Simulation summary

At the HSE06 on r2SCAN geometries level, a Zn atom (bonded to 4 O; 3.55 Å from the defect) (the higher in coupling of 2 such) at interstitial H (charge -1; as H on metal; nearest metals Zn at 1.6 Å, In at 1.9 Å, Zn at 2.7 Å, Zn at 3.0 Å and Zn at 3.1 Å) in amorphous In-Zn-O with In:Zn = 1:3 (remark: such values missed their lab check; a learned potential made the glass; usually not the lowest form at this charge) shows a C_Q(⁶⁷Zn) of 27.7 MHz.
At the HSE06 at r2SCAN's lattice level, a pair made of a P-on-Si substitution and a Si vacancy defect (P_Si–v_Si) in 4H-SiC (P6_3mc) (4H polytype, charge -2, C1 but nearly Cs symmetry, local vibrational mode: the highest of 3 found about its light atoms, mainly a stretch of C-P) shows a harmonic wavenumber ν̃ of 1043 cm-1.
At the RPBE on r2SCAN+rVV10 geometries level, the Mo/o-Hf0.5Zr0.5O2/Mo stack in short circuit ((001)-oriented Pca2_1 film, (110)-oriented metal) (8 cation planes thick, ordered alloy, bcc Mo strained to fit the film, abrupt single-domain model, polarization counted from cubic fluorite, with W in place of all the outermost cations and 1 O added for each outermost cation at its top interface, polarized away from the top interface) (remark: not checked against measurements; the film became distorted at an interface) shows an E_⊥ in the film (normal to the film plane, negative if opposing P) of -5.1 MV/cm.
According to r2SCAN-D4//ωB97X-D3(BJ), the gas-phase protolysis Ir(OH)3F3 + H2O → Ir(OH)4F2 + HF (remark: the same calculation in ωB97M-V missed its lab check on activation energies; strong spin-orbit coupling is left out) has an enthalpy of activation at 298 K relative to the separated reactants on the quartet path of 157.2 kJ mol⁻¹.
At the optB88-vdW//rev-vdW-DF2 level, the reaction CH3* → CH2* + H* on Al-terminated γ-TiAl(110) precovered with 10.2 CH3 per nm² (1.37 nm² cell) (remark: not checked against measurements; the surface itself rearranges; the layer rearranges into a lower form than its reference; the layer has a lower arrangement that the search missed; may include a further rebuilding of the surface) shows a surface reaction energy ΔE, each adsorbate in its own cell of -0.92 eV.
According to DD-r2SCAN, Co on La's site in hexagonal La2O3 (P-3m1) (net spin 5 μB at charge +1 and 4 μB at charge 0) (remark: such values missed their lab check) has a vertical emission energy for recombination of a conduction band electron with the defect in charge state +1 of 3.49 eV and a vertical electron photoionization energy of the defect in charge state 0 of 5.75 eV.
According to rev-vdW-DF2//r2SCAN+rVV10, an amorphous Si3N4 model with F and NH, rearranged, after 5.2 HF per square nanometre have adsorbed (1.16 nm² cell) (remark: a rebuilt layer, which a real surface needn't reach; one patch of a glass that a learned potential made) has a modification-induced vacuum level shift, measured against the potential deep inside the slab of -1.31 eV.
At the PBEsol (partly with r2SCAN force constants) + T-matrix and Boltzmann transport level, a Br-on-O substitution (Br_O) in wurtzite ZnO (P6_3mc) (charge +1, no free-carrier scattering, 1e20 defects/cm³) (remark: the same calculation in r2SCAN missed its lab check on dopants that give free carriers; the defect's scattering is probably a little low; the longest shear waves are probably too slow) shows a mean phonon scattering rate at 0.5 THz due solely to defect-induced IFC changes of 0.012 ns⁻¹ and a mean phonon scattering rate at 1 THz due solely to defect-induced IFC changes of 0.26 ns⁻¹.
According to r²SCAN, an added helium atom in amorphous TaN (in one cell, at the most stable site, with nearby atoms N 2.38, N 2.52, N 2.53, N 2.58, Ta 2.64, N 2.67, N 2.70, Ta 2.77, Ta 2.87, Ta 3.02, Ta 3.12, Ta 3.12, Ta 3.18, Ta 3.35, Ta 3.36 Å away) (remark: a learned potential made the glass) has a frequency of the lowest of three localized He vibrations with the host held fixed of 270 cm-1, a He vibrational frequency (host atoms fixed, middle of three modes) of 373 cm-1 and a He vibrational frequency (frozen host, highest of three modes) of 458 cm-1.
According to r²SCAN, an O atom (bonded to 4 In; 3.28 Å from the defect) at interstitial H (charge -1; as H on metal; nearest metals Ga at 1.6 Å, In at 2.9 Å, In at 3.1 Å, Zn at 3.2 Å and In at 3.3 Å) in amorphous 10:1:1 indium-gallium-zinc oxide (remark: such values missed their lab check; a learned potential made the glass; the structure isn't a minimum in HSE06; usually not the lowest form at this charge) has a ¹⁷O NMR quadrupolar coupling parameter C_Q of -2.73 MHz and an EFG asymmetry parameter η of 0.71.
According to harmonic transition-state theory on optB88-vdW//rev-vdW-DF2, the reaction Mo(N(CH3)2)2* → Mo(CH3NCH2)(N(CH3)2)* + H* on Mo/Si-terminated tetragonal MoSi2(110) (remark: the same calculation in rev-vdW-DF2 missed its lab check on barriers; the barrier may be too low, as DFT didn't follow the whole path) has a log10 k_f(200 °C) in s⁻¹ of 6.3, a log10 k_f(300 °C) in s⁻¹ of 7.4, a log10 k_f(400 °C) in s⁻¹ of 8.2 and a log10(k_rev/s⁻¹) at 300 °C, per site at unit coverages of 6.9.
At the HSE06 level, a Mg-on-Sc substitution (Mg_Sc) in cubic Sc2O3 (Ia-3) (on the Sc site with 6 O neighbours at a mean 2.12 Å, net spin 1 μB at charge 0 and 0 μB at charge -1, in a metastable form at charge 0) (remark: the same atoms are lower as another defect; from an extrapolated curve; such values missed their lab check) shows a Franck–Condon shift d_FC in charge state 0, from the geometry of charge state -1 of 1.10 eV and a mean number of phonons emitted (Huang–Rhys factor) on relaxing in charge state 0 from the charge -1 geometry of 24.
At the DD-PBE0 on r2SCAN geometries level, an extra Ni atom in amorphous MgAl2O4 (charge +1, mean over cells) (remark: not checked against measurements; a learned potential made the glass) shows an E_m for migration 10 Å away from the lowest-energy site of 1.64 eV.
According to LAK on r2SCAN geometries, an O atom (bonded to 2 Ga and 1 Zn; 2.91 Å from the defect) at interstitial H (charge +1; as a hydroxyl; nearest metals Ga at 2.2 Å, Ga at 2.4 Å, Ga at 2.6 Å, Ga at 3.1 Å and Zn at 3.3 Å) in amorphous Ga-Zn-O with Ga:Zn = 2:1 (remark: such values missed their lab check; a learned potential made the glass) has a ¹⁷O NMR quadrupolar coupling parameter C_Q of 5.42 MHz.
According to r²SCAN, a Ga atom (bonded to 4 O; 3.09 Å from the defect) at an O vacancy with one H 4.0 Å away (charge -1; as H on metal; the missing O was bonded to 2 Ga and 2 Zn; the metals nearest to the vacant site are Ga at 1.3 Å, Zn at 1.8 Å, Zn at 2.1 Å, Zn at 3.2 Å and Zn at 3.4 Å) in amorphous Ga-Zn-O with Ga:Zn = 1:1 (remark: not checked against measurements; a learned potential made the glass; metals trap two of the electrons; without the cell's charged background, about 0.2 eV higher per unit of positive charge; with the core hole its sign may differ) has an initial-state gallium 1s core-electron binding energy minus its mean value in the film without defects of -0.22 eV and an initial-state ΔBE(Ga 1s) vs. the same atom without the defect of -0.31 eV.
According to RPBE, Nb at the Cu(111)/TaN(0001) coincidence interface with N-terminated WC-type TaN (one solute atom per 0.66 nm², matched at 4:3 surface cells, rotated by 30°, TaN strained by -0.6% and -0.6%) (remark: not checked against measurements; an idealized interface, with no sites tried inside the TaN; may depend strongly on the coverage; the two sides sheared, so it depends on the coverage) has a lowest segregation energy, referenced to a substitutional site in bulk Cu (negative values favour segregation) of -2.97 eV.
At the LAK ΔSCF on r2SCAN geometries level, an In atom (with a share of the trapped electrons; neighbours O at 2.16, 2.18, 2.23 and 2.39 Å; nearest metal Zn at 2.67 Å; 2.56 Å from the defect) at an O vacancy holding one H (charge -1; as H on metal; the missing O was bonded to 3 In; nearest metals In at 2.1 Å, In at 2.6 Å, In at 2.6 Å, Ga at 2.6 Å and Ga at 3.1 Å) in amorphous 2:1:3 indium-gallium-zinc oxide (remark: not checked against measurements; a learned potential made the glass; the structure isn't a minimum in HSE06; it may ionize in a larger cell; metals trap two of the electrons, and in HSE06 such forms are almost never as stable as charge +1; without the cell's charged background, about 0.2 eV higher per unit of positive charge) shows a XPS chemical shift ΔE_b of the In 3d level relative to its mean in the defect-free film of -0.95 eV.
At the RPBE//rev-vdW-DF2 level, atomic I adsorbed on Si-terminated NbSi2(10-12) precovered with 13.7 Si per nm² (1.53 nm² cell) (remark: the same calculation in rev-vdW-DF2 missed its lab check on clean surfaces; the surface itself rearranges; the layer has a lower arrangement that the search missed) shows an adsorption energy ΔE_ads (exothermic negative) of -2.24 eV and a ΔE_ads relative to the clean surface (positive = weaker adsorption) of 0.01 eV.
According to r2SCAN on HSE06 geometries, a pair made of a Nb-on-Hf substitution and a S-on-O substitution (Nb_Hf–S_O) in m-HfO2 (charge -1, spin 1, on the O site with 3 Hf at a mean 2.08 Å, about C1 symmetry, nucleus: Nb with 6 O at 2.16 to 2.25 Å and 1 S at 2.34 Å, part of the defect and with the most spin) (remark: transition-metal guests' couplings missed their lab check; much of the isotropic part may be the PAW potential's error; the PAW potential put a test molecule's isotropic part far off; the orbital term is left out, and may be large; in a test radical the isotropic part was over 25% off the all-electron value) has a ⁹³Nb isotropic hyperfine coupling constant of -223 MHz.
At the HSE06 level, C replacing O, plus added H, near the interface of an amorphous Al2O3 layer on amorphous InGa3Zn2O8 (1.8 Å into the amorphous InGa3Zn2O8 from interface 1) (remark: one site in one model; the passivant doesn't stay bonded at the defect; its depth differs with its charge) shows a net spin moment of the cell at charge +3 of 0.00 μB.
At the harmonic transition-state theory on optB88-vdW//rev-vdW-DF2 level, CH3N(CH2)CH2* → CH3N(CH)CH2* + H* on the Al-terminated NiAl(100) surface (remark: the same calculation in rev-vdW-DF2 missed its lab check on barriers) shows a log10 k_f(200 °C) in s⁻¹ of 2.5, a log10 k_f(300 °C) in s⁻¹ of 4.6, a log10 k_f(400 °C) in s⁻¹ of 6.0 and a log10(k_rev/s⁻¹) at 300 °C, per site at unit coverages of 2.5.
At the ωB97M-V//ωB97X-D3(BJ) level, gaseous MnCp(CO)(PH3) (name: carbonyl(cyclopentadienyl)(phosphine)manganese) (remark: not checked against measurements) shows an anion vertical electron detachment energy (VEDE) of 0.82 eV.
According to LC-ωPBE-D3(BJ)/SMD//B3LYP-D4, aqueous-phase H3PO4 attack cleaving the Sn–N linkage of the SnF3-NHSn(OH)3 cluster representing an oxidized tin nitride surface (3 further explicit waters, etchant at 1 mol/L, a path on which the metal first binds the new group) (remark: this method missed its lab check; includes the metal's uptake of water; the metal may hold too few waters; forms with a further bridge, which can be much lower, were left out) has a Gibbs energy change ΔG for forming the prereaction complex from the separated reactants at 25 °C of -167.3 kJ mol⁻¹, a ΔG_TS1 relative to the sum of the isolated reactants (Sn–O bond making, T = 25 °C) of -139.3 kJ mol⁻¹, a Gibbs free energy of the intermediate (bond intact, new non-water ligand on the metal) relative to the separated reactants at 25 °C of -186.3 kJ mol⁻¹, a G_rel(TS2) at 25 °C (Sn–N bond rupture, isolated reactants = 0) of -88.2 kJ mol⁻¹ and a G_rel of the product complex (25 °C, reference: infinitely separated reactants) of -202.8 kJ mol⁻¹.
According to r2SCAN+rVV10, the removal of one surface atom as SiCl(g) on initially bare Si0.5Ge0.5(100), with buckled dimers (p(2×2)), after adsorbing 1.6 Cl per nm² (1.23 nm² cell) (remark: not checked against measurements; an upper bound; one random arrangement of the alloy) has an energy required for removal at the least strongly held site found, any ligands being taken from the surface of 5.04 eV.
At the PBEsol on r2SCAN geometries level, v_Al migration in Ru2Al3 intermetallic (I4/mmm) (self-diffusion) (remark: not checked against measurements; an upper bound; activation energies built on it missed their lab check) shows an in-plane migration barrier, (001) plane of 0.81 eV and an upper-bound activation energy for migration in three dimensions of 3.43 eV.
According to r2SCAN+rVV10, an N atom (bonded to 2 C and Zr) of intact adsorbed ZrCp(NMe2)3 on bare Ru(0001) (coverage 0.99 per nm²) (remark: partly dissociated, with a bond stretched by over 18%) has a shortest N–C bond of 1.44 Å, a d_max(N–C) of 1.45 Å, a d(N–Zr) of 2.13 Å and a Δz above the uppermost heavy atom of the adsorbate-free surface of 4.5 Å.
At the BEEF-vdW on rev-vdW-DF2 geometries level, an ordered monolayer of the alcohol C12H26O (R-OH → RO* + ½ H2, R = dodecyl) on clean Rh(111) (5.36 molecules per nm², 1 per cell) (remark: this kind of calculation missed its lab check; such changes were mostly too negative) shows a ΔΦ of -1.46 eV.
At the r²SCAN level, a free-standing 1.05 nm diameter [010] nanowire of Ni2Si (Pnma) (30 atoms per repeat, as Ni20Si10) (remark: this method missed its lab check on elements' work functions; magnetic here, unlike the bulk, perhaps spuriously) shows a work function of 4.65 eV.
At the r2SCAN+rVV10 level, La-doped polar orthorhombic (Pca2_1) Hf0.5Zr0.5O2 with La on 6.25% of cation sites, compensating vacancies on 1.56% and uncompensated vacancies on 1.56% of the O sites (stress-free, one quasi-random Hf15Zr15La2O62 cell, uniform polarization reversal with the polar and spacer layers swapping roles) (remark: not checked against measurements) shows a polarization switching barrier of 61.0 meV per formula unit, an E_reversed − E_initial (dopants fixed in place) of 34.8 meV per formula unit and a half of the polarisation reversal 2P_s along the c-axis of 46.8 μC/cm².
At the r2SCAN + Landauer transport level, Si at the symmetric Σ3 (111)[1-10] tilt GB in body-centered cubic W (interstitial, 5.75 solute atoms per nm²) (remark: this method missed its lab check on pure metals' clean boundaries; the solute changed the boundary's structure; may not be converged) shows an increase in resistance-area product over the clean boundary of 0.6 fΩ m², an areal resistance of 2.07 fΩ m², an average electron reflection coefficient of 63.6 % and a Landauer conductance per unit area of 0.3071 ×10¹⁵ S/m².
At the PBEsol level, Zn and Zr co-doped wurtzite AlN (16.7% and 16.7% of cation sites, respectively) ((0001) film at 0% biaxial strain, one quasi-random Al32Zn8Zr8N48 cell, lowest unconstrained path found for polarization reversal in 48 formula units) (remark: not checked against measurements) shows a polarization switching barrier of 68.9 meV per formula unit.
According to LC-ωPBE-D3(BJ)/SMD//B3LYP-D4, the aqueous oxidation of the Si-Si bond of SiH2(SiH3)-SiH3 (a cluster model of silicon) by HO2⁻ (no further explicit waters, etchant at 1 mol/L, multistep oxidation) (remark: this method missed its lab check; with so few waters the separated reactants lie too high, so the etchant seems too reactive) has a Gibbs energy change ΔG for forming the prereaction complex from the separated reactants at 25 °C of 24.8 kJ mol⁻¹, a Gibbs free energy of the first intermediate (bond intact) relative to the separated reactants at 25 °C of -1.0 kJ mol⁻¹, a Gibbs energy of the second transition state relative to the separated reactants, Si–O forms and Si–O breaks, 25 °C of 27.2 kJ mol⁻¹, a Gibbs energy ΔG of the 2nd intermediate (addition complex) relative to the infinitely separated reactants at 25 °C of 1.0 kJ mol⁻¹, a Gibbs energy of the third transition state relative to the separated reactants (Si-O forms, Si-Si breaks and O-O breaks, 25 °C) of 44.4 kJ/mol and a G_rel of the product complex (25 °C, reference: infinitely separated reactants) of -498.1 kJ mol⁻¹.